compound  system  method  remark  result
wurtzite GaN with Zn on 25% of the cation sites and Ge on 25% of the cation sites  stress-free, one quasi-random Ga24Zn12Ge12N48 cell, lowest unconstrained path found for polarization reversal in 48 formula units  PBEsol  not checked against measurements  ΔE_sw (switching barrier) 108.5 meV per formula unit
reaction in which aqueous peracetic acid oxidizes the silicon–hydrogen bond of the Si(SiH₃)(SnH₃)(OH)-H cluster model for SiGeSn  stepwise oxidative pathway, 1 M etchant, 3 added explicit waters  ωB97M-V/SMD//B3LYP-D4  this method missed its lab check  Gibbs free energy barrier at 25 °C (largest rise from the reactants or any preceding minimum) 99.8 kJ/mol; base-10 logarithm of the per-bond Eyring rate in s⁻¹ at 25 °C and an etchant concentration of 1 mol L⁻¹ -4.7; dilute-limit log k at 25 °C (k = second-order Eyring rate constant per bond in M⁻¹ s⁻¹) -4.7